Calculated properties

* MgHgZn2Te3Se (Cm): WC (remark: doubtful: it includes the strain energy of another functional's geometry) energy of mixing from MgHgZn2Se4 and MgHgZn2Te4 in the I-42m structure 7.499 meV/atom